compound & space group & system & functional & remark & result \\
\hline
Si-I & - & (Te_Si–B_Si) defect complex, ground-state structure at each charge state q & DFT-HSE06 & - & lowest principal value of the elastic dipole (positive if it expands the crystal) (charge +1, Fermi level at the valence band top) -3.1 eV; middle principal value of the elastic dipole (positive if it expands the crystal) (charge +1, Fermi level at the valence band top) -3.1 eV; highest principal value of the elastic dipole (positive if it expands the crystal) (charge +1, Fermi level at the valence band top) -1.0 eV \\
α-Al2O3 & - & Mg_Al, ground-state structure at each charge state q & DD-r²SCAN & the supercell may bias an open shell's anisotropy; not checked against measurements & lowest principal value of the elastic dipole (positive if it expands the crystal) (charge +1, Fermi level at the valence band top) 6.9 eV; middle principal value of the elastic dipole (positive if it expands the crystal) (charge +1, Fermi level at the valence band top) 11.5 eV; highest principal value of the elastic dipole (positive if it expands the crystal) (charge +1, Fermi level at the valence band top) 19.2 eV \\
monoclinic HfO2 & - & Cu_Hf, ground-state structure at each charge state q & DFT-r2SCAN & the supercell may bias an open shell's anisotropy; not checked against measurements & lowest principal value of the elastic dipole (positive if it expands the crystal) (charge -2, Fermi level at the valence band top) -0.8 eV; middle principal value of the elastic dipole (positive if it expands the crystal) (charge -2, Fermi level at the valence band top) 3.2 eV; highest principal value of the elastic dipole (positive if it expands the crystal) (charge -2, Fermi level at the valence band top) 8.2 eV \\
4H-SiC & P63mc & F on C's site next to interstitial F, in its lowest form at each charge & DD-r²SCAN & not checked against measurements & lowest principal value of the elastic dipole (positive if it expands the crystal) (charge +2, Fermi level at the valence band top) 5.5 eV; middle principal value of the elastic dipole (positive if it expands the crystal) (charge +2, Fermi level at the valence band top) 10.5 eV; highest principal value of the elastic dipole (positive if it expands the crystal) (charge +2, Fermi level at the valence band top) 27.8 eV \\